Computed values

1. BaSrCaMgSi₂O₈ in P3m1, holes: r2SCAN + SOC Seebeck coefficient at 600 K (doping 1e+18 per cm³) 840 μV/K, Seebeck coefficient at 600 K (doping 1e+19 per cm³) 642 μV/K, Seebeck coefficient at 600 K (doping 1e+20 per cm³) 444 μV/K, Seebeck coefficient at 600 K (doping 1e+21 per cm³) 246 μV/K
2. K₂CoF₄ in C2/m, at 300 K: r2SCAN+U frequency below which heat is carried in 100 nm grains (50%) 77 cm-1, frequency below which heat is carried in 100 nm grains (90%) 326 cm-1